DFT results

Task: estimate the GGA-PBEsol result for Zn<sub>6</sub>Se<sub>4</sub>TeS [C222].
Answer: m<sub>e</sub>* 0.10 m0